Simulation summary

Within rVV10, C22H24S2 (space group P-1) (at 1.5 GPa) is found to have a computed band gap Eg of 2.36 eV.
Al3AsSb2 (space group Cm) (on the lattice of Ga3AsSb2) was studied in HSE06, where its computed band gap Eg equals 0.00 eV.
Within HSE06+D3, H8TiAs2F6 (space group P-3m1) is found to have a computed band gap Eg of 7.04 eV.
alpha-TeO2 (space group P41212) was studied in r²SCAN, where its computed band gap Eg equals 3.41 eV. Measurements on it find an optical gap of 3.75 eV (α).